Compound & System & Method & Remark & Initial-state O 1s core-level binding energy shift relative to the O average in the defect-free film [eV] & Initial-state ΔBE(O 1s) vs. the same atom without the defect [eV] \\
\hline
amorphous InGaZnO4 (cooled at 270 K/ps) & O atom (bonded to 1 In and 3 Zn; 2.89 Å from the defect) at an O vacancy (charge 0; the missing O was bonded to 2 In and 2 Zn; nearest metals In at 1.4 Å, Zn at 2.0 Å, Zn at 2.0 Å, Zn at 3.3 Å and Ga at 3.3 Å) & r²SCAN & not checked against measurements; a learned potential made the glass; the structure isn't a minimum in HSE06; includes a lasting rearrangement of the glass; with the core hole its sign may differ & -0.24 & 0.05 \\